Computed values

Task: estimate the HISS result for Si-site Tc (Tc(Si)) in 4H-SiC (on the hexagonal site of Si, net spin 1 μB at charge 0 and 0 μB at charge -1) (remark: this method missed its lab check).
Answer: acceptor ionization energy (0/−1) 2.75 eV and (0/−1) CTL below the CBM 0.93 eV

Q: What does transition-state theory on HSE06-D3(BJ)//r2SCAN+rVV10 give for the reaction O-H* + Mo(MeCp)(CO)2(NO) → O-Mo(CO)2(NO)* + MeCpH (Mo(MeCp)(CO)2(NO) = dicarbonyl(methylcyclopentadienyl)(nitrosyl)molybdenum) at a full inhibitor layer of bis(dimethylamino)dimethylsilane (bound by SiMe2(NMe2)2 + H* → SiC4H12N* + C2H7N; 1.8 per nm²), less one molecule per cell, on a-Al2O3 (7.2 OH/nm²) (1.11 nm² cell, gas at 10 Pa) (remark: not checked against measurements; one patch of a glass that a learned potential made; the slab has a lower form; with estimated vibrations)?
A: The log10 of the rate constant from the adsorbed state in s⁻¹ at 250 °C is -1.9.

Q: What does r2SCAN-D4//ωB97X-D3(BJ) give for the gas-phase dissociative electron attachment e⁻ + Ni(NMe2) → Ni + NMe2⁻ (remark: not checked against measurements; the double hybrid and the other functionals disagree; an electronic state is unsure)?
A: The thermodynamic threshold energy at 0 K is 1.95 eV.

Task: estimate the r²SCAN result for an O atom (bonded to 4 In; 4.00 Å from the defect) at interstitial H (charge -1; as H on metal; nearest metals In at 1.8 Å, In at 1.9 Å, Zn at 3.1 Å, In at 3.3 Å and Ga at 3.3 Å) in amorphous phase of In-Ga-Zn-O with 4:1:1 cation stoichiometry (remark: not checked against measurements; a learned potential made the glass; usually not the lowest form at this charge; without the cell's charged background, about 0.2 eV higher per unit of positive charge; with the core hole its sign may differ).
Answer: initial-state oxygen 1s core-electron binding energy minus its mean value in the film without defects 0.12 eV and initial-state ΔBE(O 1s) vs. the same atom without the defect 0.01 eV

Task: estimate the ωB97X-D3(BJ) result for gaseous IrFCl3 (name: trichlorofluoroiridium).
Answer: largest Cl–Ir–F bond angle 179 degrees

Task: estimate the PBE0-D3(BJ) on r2SCAN+rVV10 geometries result for fluorosilicate glass (SiOF) with 7% F (modelled as Si36F8O68) (over 5 cells of 112 atoms) (remark: the glass is a bond-switching model).
Answer: theoretical median Eg(Γ), incl. tail states 8.45 eV

Q: What does PBE0-D3(BJ)//ωB97X-D3(BJ) give for electron-impact ion-pair formation from gas-phase OsOF3 giving OsOF2⁺ and F⁻ (remark: not checked against measurements)?
A: The thermodynamic threshold energy at 0 K is 10.16 eV.

Task: estimate the r2SCAN+rVV10 result for polar orthorhombic (Pca21) Hf0.5Zr0.5O2 with Y on 12.5% of the cation sites, Ce on 6.25% of the cation sites and compensating vacancies on 3.12% of the O sites (stress-free, one quasi-random Hf13Zr13Y4Ce2O62 cell) (remark: the polar phase is strongly distorted; a more distorted form of the stress-free polar phase is lower).
Answer: V per cation 34.51 Å3 and d_polar, anion average, referenced to fluorite sites 0.178 Å

Q: What does r2SCAN on HSE06 geometries give for a missing Si atom (V(Si)) in zinc blende Si0.5Ge0.5 (space group F-43m, no. 216) (an ordered alloy, charge -1, spin 3/2, about Td symmetry, nucleus: Si with 4 Ge at 2.40 to 2.42 Å, 2.42 Å from the atom with the most spin, mean of 12 alike) (remark: the isotropic part lacks core polarization)?
A: The isotropic ²⁹Si hyperfine parameter A_iso is -8.83 MHz and the anisotropic part b of the silicon-29 hyperfine interaction (where A∥ = a + 2b) is -1.87 MHz.

Q: What does r²SCAN give for β-Ga2O3 (C2/m) with Sb on 8.33% of the Ga sites (3.2×10²¹ cm⁻³) (periodic array of neutral dopants, site beside 6 O, at the undoped r2SCAN lattice, site symmetry m, no spin-orbit coupling) (remark: not checked against measurements)?
A: The change in VBM energy due to doping, with the host atom cores as reference is -0.051 eV, the unfolded spectral weight of the valence band maximum is 85 % and the Sb contribution to the valence band maximum is 0.4 %.

Q: What does scalar-relativistic LDA give for an isolated neutral Ru–W atom pair (lowest electronic state found, spin-unrestricted) (remark: unlike r2SCAN's)?
A: The net number of unpaired electrons at 0.6 Å is 2.

Task: estimate the HSE06 on r2SCAN+rVV10 geometries result for α-PbO2-type TiO2 with 2 In for Ti and 2 F for O in 8 formula units (lowest arrangement found, stress-free) (remark: the same calculation in r2SCAN+rVV10 missed its lab check; these methods wrongly put other TiO2 phases below rutile; the α-PbO2-type cell's phonons weren't tested).
Answer: E_rel (rutile reference) -19.0 meV per formula unit

Task: estimate the a collision-limit estimate on ωB97M(2)//PBE0-D3(BJ) result for the gas-phase reaction Mo(iPr)Cl5 → MoCl5 + iPr (remark: not checked against measurements).
Answer: log10 k∞ (s⁻¹), upper bound, 200 °C 11.4 and log10 k∞ (s⁻¹), upper bound, 300 °C 12.9

Task: estimate the r2SCAN+rVV10//rev-vdW-DF2 result for the reaction BH2OC(CH3)(CHC(CH3)(O))* → acac* + BH2* on Mo(110) (acac: acetylacetonate) (remark: not checked against measurements).
Answer: ΔE_rxn (species adsorbed separately) -0.44 eV

Task: estimate the LAK + Landauer transport result for fcc-Cu GB Σ17(223) (symmetric tilt about [1-10]) (remark: the same calculation in r2SCAN missed its lab check).
Answer: resistance-area product 0.142 fΩ m², average reflection probability R 13.7 % and Landauer conductance per unit cross-sectional area 0.9632 ×10¹⁵ S/m²

Task: estimate the r²SCAN result for a free-standing 0.63 nm thick (110) film of RuAl (space group Pm-3m) (3 atomic layers, with 7.9 F atoms/nm² adsorbed in an ordered layer on the top face, 300 K, current along [001]) (remark: not checked against measurements).
Answer: Sharvin conductance per unit width 7.54 G₀/nm, area-normalized ballistic conductance 0.924 ×10¹⁵ S/m², ballistic G/A as a fraction of the bulk value 0.729, σ/σ_bulk in the constant relaxation time approximation with τ = τ_bulk 0.552 and G_bal/G_bal,clean along the same crystal direction 0.901